According to r²SCAN, an O atom (neighbours Ga at 1.84 Å (which has 4 O), Ga at 1.86 Å (4 O), Ga at 2.00 Å (4 O); 3.69 Å from the defect) at interstitial H (charge -1; as H on metal; nearest metals Ga at 1.7 Å, Zn at 1.8 Å, Ga at 2.7 Å, Ga at 3.1 Å and In at 3.2 Å) in amorphous In-Ga-Zn oxide (In:Ga:Zn = 2:3:1) (remark: such values missed their lab check; a learned potential made the glass; usually not the lowest form at this charge) has a C_Q(¹⁷O) of 4.83 MHz and a quadrupole asymmetry parameter η of 0.68.
According to r²SCAN, an O atom (bonded to 3 In and 1 Ga; 3.95 Å from the defect) at an O vacancy holding two H (charge 0; as two H on metals; the missing O was bonded to 4 In; nearest metals In at 2.2 Å, In at 2.2 Å, In at 2.3 Å, In at 2.4 Å and Ga at 3.7 Å) in amorphous In-Ga mixed oxide with a molar In-to-Ga ratio of 2:1 (remark: such values missed their lab check; a learned potential made the glass) has a C_Q(¹⁷O) of -2.16 MHz and a quadrupole asymmetry parameter η of 0.78.
At the r²SCAN level, an O atom (bonded to 2 Ga and 2 Zn; 2.78 Å from the defect) at an O vacancy (charge 0; the missing O was bonded to 1 In and 2 Ga; nearest metals Ga at 1.8 Å, In at 1.8 Å, Ga at 2.8 Å, Ga at 3.3 Å and Zn at 3.3 Å) in amorphous In-Ga-Zn oxide (In:Ga:Zn = 1:3:2) (remark: such values missed their lab check; a learned potential made the glass) shows a C_Q(¹⁷O) of 2.76 MHz and a quadrupole asymmetry parameter η of 0.69.
At the r²SCAN level, an O atom (bonded to 3 Ga; 3.25 Å from the defect) at interstitial H (charge -1; as a hydroxyl; nearest metals Ga at 2.5 Å, Ga at 2.8 Å, Ga at 2.8 Å, Ga at 2.8 Å and Zn at 3.2 Å) in amorphous Ga-Zn oxide (Ga:Zn = 5:1) (remark: such values missed their lab check; a learned potential made the glass; metals trap two of the electrons) shows a C_Q(¹⁷O) of 6.03 MHz and a quadrupole asymmetry parameter η of 0.33.
At the HSE06 on r²SCAN geometries level, an O atom (bonded to 2 In and 1 Zn; 2.66 Å from the defect) at interstitial H (charge -1; as H on metal; nearest metals In at 1.8 Å, In at 1.9 Å, Zn at 2.2 Å, Zn at 3.5 Å and In at 3.5 Å) in amorphous In-Zn mixed oxide with a molar In-to-Zn ratio of 5:1 (remark: such values missed their lab check; a learned potential made the glass; usually not the lowest form at this charge) shows a C_Q(¹⁷O) of 3.01 MHz.
According to r²SCAN, an O atom (bonded to 3 Ga; to 4 Ga without the defect; 2.93 Å from the defect) at an O vacancy holding two H (charge +2; as one H on metal and a hydroxyl; the missing O was bonded to 3 Ga; nearest metals Ga at 1.8 Å, Ga at 2.1 Å, Ga at 2.1 Å, Ga at 3.1 Å and Ga at 3.6 Å) in amorphous In-Ga oxide (In:Ga = 1:5) (remark: such values missed their lab check; a learned potential made the glass) has a C_Q(¹⁷O) of 5.62 MHz and a quadrupole asymmetry parameter η of 0.23.
At the HSE06 on r²SCAN geometries level, an O atom (bonded to 1 In and 2 Ga; 2.72 Å from the defect) at an O vacancy holding one H (charge -1; as H on metal; the missing O was bonded to 2 In and 1 Ga; nearest metals In at 1.9 Å, In at 2.1 Å, Ga at 2.4 Å, Ga at 3.3 Å and Ga at 3.4 Å) in a-In–Ga–Zn–O with cation ratio In:Ga:Zn = 3:2:1 (remark: such values missed their lab check; a learned potential made the glass; it may ionize in a larger cell; metals trap two of the electrons, and in HSE06 such forms are almost never as stable as charge +1) shows a C_Q(¹⁷O) of 5.56 MHz.
According to HSE06 on r²SCAN geometries, an O atom (bonded to 1 In and 2 Ga; 2.52 Å from the defect) at an O vacancy holding one H (charge -1; as H on metal; the missing O was bonded to 2 In and 1 Ga; nearest metals In at 1.9 Å, In at 1.9 Å, Ga at 1.9 Å, In at 3.3 Å and Ga at 3.5 Å) in amorphous In-Ga oxide (In:Ga = 1:2) (remark: such values missed their lab check; a learned potential made the glass; metals trap two of the electrons, and in HSE06 such forms are almost never as stable as charge +1) has a C_Q(¹⁷O) of 6.23 MHz.
According to LAK on r²SCAN geometries, an O atom (bonded to 2 Ga and 1 Zn; 2.97 Å from the defect) at interstitial H (charge -1; as a hydroxyl; nearest metals Zn at 2.5 Å, Ga at 2.5 Å, Zn at 2.5 Å, Ga at 2.6 Å and Ga at 3.0 Å) in amorphous Ga-Zn oxide (Ga:Zn = 1:1) (remark: such values missed their lab check; a learned potential made the glass; metals trap two of the electrons; includes a lasting rearrangement of the glass) has a C_Q(¹⁷O) of 4.74 MHz.
According to r²SCAN, an O atom (bonded to 3 Ga at 1.86 to 1.97 Å) in amorphous-phase Ga2O3 (defect-free, melt-quenched sample 7) (remark: such values missed their lab check; a learned potential made the glass) has a C_Q(¹⁷O) of 6.43 MHz and a quadrupole asymmetry parameter η of 0.56.
According to r²SCAN, an O atom (bonded to 4 Zn; 3.62 Å from the defect) at an O vacancy holding two H (charge +2; as one H on metal and a hydroxyl; the missing O was bonded to 2 Ga and 1 Zn; nearest metals Ga at 1.7 Å, Zn at 2.0 Å, Ga at 2.9 Å, Zn at 3.0 Å and Ga at 3.3 Å) in amorphous Ga-Zn mixed oxide with a molar Ga-to-Zn ratio of 1:5 (remark: such values missed their lab check; a learned potential made the glass) has a C_Q(¹⁷O) of -2.66 MHz and a quadrupole asymmetry parameter η of 0.86.
At the HSE06 on r²SCAN geometries level, an O atom (bonded to 4 In at 2.11 to 2.35 Å) in amorphous In-Ga-Zn oxide (In:Ga:Zn = 10:1:1) (defect-free, quenched sample 6) (remark: such values missed their lab check; a learned potential made the glass) shows a C_Q(¹⁷O) of 3.47 MHz.
According to HSE06 on r²SCAN geometries, an O atom (bonded to 2 In and 1 Ga; 2.95 Å from the defect) at an O vacancy holding two H (charge +2; as one H on metal and a hydroxyl; the missing O was bonded to 3 In and 1 Zn; nearest metals In at 2.1 Å, In at 2.2 Å, Zn at 2.7 Å, In at 2.7 Å and Zn at 2.9 Å) in amorphous In-Ga-Zn oxide (In:Ga:Zn = 3:1:1) (remark: such values missed their lab check; a learned potential made the glass; the sign means little, as η is near 1) has a C_Q(¹⁷O) of -3.88 MHz.
According to LAK on r²SCAN geometries, an O atom (bonded to 2 Ga and 1 Zn; 3.43 Å from the defect) at an O vacancy with two H 3.4 and 5.8 Å away (charge +2; as one H on metal and a hydroxyl; the missing O was bonded to 2 Ga and 1 Zn; the metals nearest to the vacant site are Ga at 1.7 Å, Ga at 2.0 Å, Zn at 2.2 Å, Ga at 3.3 Å and Zn at 3.4 Å) in amorphous Ga-Zn mixed oxide with a molar Ga-to-Zn ratio of 2:1 (remark: such values missed their lab check; a learned potential made the glass; includes a lasting rearrangement of the glass) has a C_Q(¹⁷O) of 5.23 MHz.
According to HSE06 on r²SCAN geometries, an O atom (neighbours Ga at 1.85 Å (which has 4 O), Ga at 1.90 Å (5 O), In at 2.12 Å (6 O); 3.77 Å from the defect) at an O vacancy (charge +2; the missing O was bonded to 2 Ga and 1 Zn; nearest metals Zn at 2.0 Å, Ga at 2.4 Å, Ga at 3.0 Å, Zn at 3.5 Å and In at 3.6 Å) in a-In–Ga–Zn–O with cation ratio In:Ga:Zn = 1:4:1 (remark: such values missed their lab check; a learned potential made the glass) has a C_Q(¹⁷O) of 5.16 MHz and a quadrupole asymmetry parameter η of 0.35.
At the LAK on r²SCAN geometries level, an O atom (bonded to 1 In and 2 Ga; 1.59 Å from the defect) at interstitial H (charge +1; as a hydroxyl; nearest metals Ga at 2.4 Å, In at 2.6 Å, In at 2.6 Å, In at 2.7 Å and In at 2.9 Å) in amorphous In-Ga mixed oxide with a molar In-to-Ga ratio of 1:1 (remark: such values missed their lab check; a learned potential made the glass) shows a C_Q(¹⁷O) of 2.92 MHz.
At the LAK on r²SCAN geometries level, an O atom (bonded to 2 Ga and 2 Zn; 3.17 Å from the defect) at an O vacancy (charge +2; the missing O was bonded to 2 In and 1 Ga; nearest metals Ga at 2.3 Å, In at 2.5 Å, Zn at 2.6 Å, In at 2.9 Å and Zn at 3.2 Å) in amorphous InGaZnO4 cooled from the melt at 3 K/ps (remark: such values missed their lab check; a learned potential made the glass; includes a lasting rearrangement of the glass) shows a C_Q(¹⁷O) of 3.04 MHz.
According to HSE06 on r²SCAN geometries, an O atom (bonded to 2 Ga and 1 Zn; 3.56 Å from the defect) at interstitial H (charge -1; as H on metal; nearest metals Zn at 1.7 Å, Zn at 1.9 Å, Zn at 2.0 Å, Zn at 3.1 Å and Zn at 3.4 Å) in amorphous In-Ga-Zn oxide (In:Ga:Zn = 1:3:6) (remark: such values missed their lab check; a learned potential made the glass; usually not the lowest form at this charge; includes a lasting rearrangement of the glass) has a C_Q(¹⁷O) of 5.24 MHz.
At the r²SCAN level, an O atom (bonded to 1 In and 3 Zn at 1.94 to 2.14 Å) in amorphous In-Zn mixed oxide with a molar In-to-Zn ratio of 1:2 (defect-free, melt-quenched sample 5) (remark: such values missed their lab check; a learned potential made the glass) shows a C_Q(¹⁷O) of -1.26 MHz and a quadrupole asymmetry parameter η of 0.76.
According to r²SCAN, an O atom (bonded to 3 In; 2.53 Å from the defect) at an O vacancy holding one H (charge +1; as H on metal; the missing O was bonded to 3 In and 1 Ga; nearest metals In at 2.1 Å, Ga at 2.2 Å, In at 2.2 Å, In at 2.5 Å and In at 3.4 Å) in amorphous In-Ga oxide (In:Ga = 3:1) (remark: such values missed their lab check; a learned potential made the glass) has a C_Q(¹⁷O) of 5.80 MHz and a quadrupole asymmetry parameter η of 0.38.
According to r²SCAN, an O atom (bonded to 2 In and 2 Zn; 3.92 Å from the defect) at interstitial H (charge -1; as a hydroxyl; nearest metals Zn at 2.4 Å, Zn at 2.6 Å, In at 2.7 Å, In at 2.8 Å and In at 2.8 Å) in amorphous In-Zn mixed oxide with a molar In-to-Zn ratio of 2:1 (remark: such values missed their lab check; a learned potential made the glass; it may ionize in a larger cell; metals trap two of the electrons, and in HSE06 such forms are almost never as stable as charge +1) has a C_Q(¹⁷O) of 4.52 MHz and a quadrupole asymmetry parameter η of 0.33.
At the LAK on r²SCAN geometries level, an O atom (neighbours Zn at 1.90 Å (which has 3 O), Zn at 1.94 Å (4 O), Zn at 1.98 Å (4 O), Zn at 2.03 Å (4 O); 3.02 Å from the defect) at an O vacancy (charge 0; the missing O was bonded to 1 In and 3 Zn; nearest metals In at 2.1 Å, Zn at 2.2 Å, Zn at 2.5 Å, Zn at 2.7 Å and Zn at 3.1 Å) in amorphous In-Zn mixed oxide with a molar In-to-Zn ratio of 1:5 (remark: such values missed their lab check; a learned potential made the glass; it may ionize in a larger cell) shows a C_Q(¹⁷O) of 3.18 MHz and a quadrupole asymmetry parameter η of 0.51.
According to LAK on r²SCAN geometries, an O atom (bonded to 2 In and 1 Zn; 1.82 Å from the defect) at interstitial H (charge -1; as a hydroxyl; nearest metals Zn at 2.5 Å, Zn at 2.6 Å, Zn at 2.7 Å, In at 2.9 Å and Zn at 3.2 Å) in amorphous In-Zn mixed oxide with a molar In-to-Zn ratio of 1:1 (remark: such values missed their lab check; a learned potential made the glass; it may ionize in a larger cell; metals trap two of the electrons, and in HSE06 such forms are almost never as stable as charge +1) has a C_Q(¹⁷O) of 3.04 MHz.